PBEsol on HSE06 geometries predicts that Pd on In's site in bixbyite In2O3 [Ia-3] (charge 0, spin 1/2, on the In site with 6 O at a mean 2.18 Å, about Ci symmetry, nucleus: In with 6 O at 2.12 to 2.23 Å, 3.81 Å from the atom with the most spin, mean of 2 alike) has a quadrupolar coupling constant CQ of ¹¹⁵In of -116 MHz and an integrated spin magnetization in the atom's Voronoi volume of 0.001 electrons.